Computed values

CsCNS (Pnma) / r2SCAN / directionally averaged hole effective mass (harmonic mean) 4.005 m_0